CdBa2S2F2 [No. 137] by G₀W₀@r²SCAN (with r²SCAN's spin-orbit coupling added) -> theoretical G0W0+SOC direct band gap 4.04 eV, theoretical ΔEg (direct minus fundamental, SOC-corrected G0W0) 0.00 eV
AsS3 [P1] by G₀W₀@r²SCAN (with r²SCAN's spin-orbit coupling added) -> theoretical G0W0+SOC direct band gap 3.49 eV, theoretical ΔEg (direct minus fundamental, SOC-corrected G0W0) 0.41 eV